DFT results

According to optB88-vdW on rev-vdW-DF2 geometries, an ordered monolayer of the silanetriol C11H26O3Si (O-H* + R-Si(OH)3 → O-Si(OH)2R* + H2O, R = undecyl) on α-cristobalite SiO2(101) with 4.9 Q³ silanols per nm² (remark: this kind of calculation missed its lab check; the silanes aren't cross-linked) has a surface coverage giving the lowest energy per molecule, out of 2.45 and 4.9 of 2.45 molecules/nm². At the r2SCAN on r2SCAN+rVV10 geometries level, reacted EtOH (split into C2H5O (on Ga) and H (on N)) on bare, unpassivated (10-10) GaN (surface concentration Γ = 1.01 nm⁻²) (remark: other products may be lower) shows an E_vac(with adsorbate) − E_vac(without adsorbate) of -0.11 eV. According to PBEsol on r2SCAN+rVV10 geometries, a slab model of the orthorhombic Pca21 Hf0.5Zr0.5O2 (111) surface (free-standing, 6 cation layers) (Ps along c, interleaved Hf and Zr atomic layers, H⁺(ads) on the negative surface and OH⁻(ads) on the positive, 1 each per 45 Å² cell) (remark: not checked against measurements) has a surface energy (mean of both faces, relative to the crystal and free H2O at 0 K) of 0.97 J/m^2, an E − E_ref (ref.: bulk monoclinic P21/c with isolated H2O at 0 K) of 283.3 meV per cation, a polymorph energy of the bulk from which the slab was cut, measured from the monoclinic (P21/c) bulk of 55.2 meV per cation and a ΔE per surface charge pair added by H2O uptake, vs. the bare slab (negative if favorable) of -2.344 eV. At the optB88-vdW//r2SCAN+rVV10 level, the reaction O-H* + MoO2Cl2 → O-MoO2Cl* + HCl at a full inhibitor layer of ethanol (bound by EtOH + OH* → C2H5O* + H2O; 4.5 per nm²), less one molecule per cell, on hydroxylated m-ZrO2(-111) surface (4.5 bridging OH/nm²) (slab cell with a surface area of 1.33 nm²) (remark: not checked against measurements; a higher saddle may lie on the way; an unconfirmed saddle) shows an ETS relative to the separated reactants of -1.63 eV, an activation energy from the adsorbed state of 0.28 eV and a TS energy on the inhibited surface relative to that on the uninhibited surface, each at its best site of 0.23 eV. At the scalar-relativistic r2SCAN level, the B + Ag system (two neutral atoms in free space) (lowest-lying electronic state obtained) shows an energy of the second-lowest electron configuration found relative to the lowest at r = 1 Å of 0.37 eV, an energy of the second-lowest electron configuration found relative to the lowest at r = 1.1 Å of 0.31 eV, an energy of the second-lowest electron configuration found relative to the lowest at r = 1.2 Å of 0.26 eV, an energy of the second-lowest electron configuration found relative to the lowest at r = 1.3 Å of 0.24 eV, an energy of the second-lowest electron configuration found relative to the lowest at r = 1.4 Å of 0.24 eV and an energy of the second-lowest electron configuration found relative to the lowest at r = 1.5 Å of 0.25 eV. At the HSE level, a magnesium vacancy in rock-salt MgO (charge +1, spin 3/2, about C2v symmetry, nucleus: O with 5 Mg at 2.12 to 2.23 Å, 2.97 Å from the atom with the most spin) (remark: HSE06, which gave the structure, may spread the hole too far) shows a ¹⁷O isotropic hyperfine coupling constant of -15.1 MHz, a ¹⁷O dipolar hyperfine coupling T (A∥ = a_iso + 2T) of -35.7 MHz, a CQ(¹⁷O) of -13.4 MHz, an EFG asymmetry (Vxx − Vyy)/Vzz of 0.05, a Voronoi spin population of the atom of 0.728 electrons and a Ns↑ − Ns↓ in the atom's PAW sphere of 0.011 electrons. According to vdW-DF2, SiH2(NHtBu)2 adsorbed on bare Mo(110) (molecular adsorption, coverage 0.65 nm⁻²) (remark: at best metastable, as a reacted form is lower in r2SCAN+rVV10) has a shortest adsorbate–surface Si–Mo distance of 2.63 angstrom. According to PBEsol ΔSCF on r2SCAN geometries, a defect pair of a hydrogen interstitial and a carbon self-interstitial in 4H-SiC (4H polytype, charge +1, on the C site with 4 Si at 1.88 to 1.90 Å, atom: C with 1 H at 1.09 Å, 1 C at 1.34 Å and 2 Si at 1.86 Å, part of the defect) (remark: such values missed their lab check; it made C-H's shift too negative) has a C 1s core-level shift with respect to the site-averaged pristine bulk value of 1.18 eV.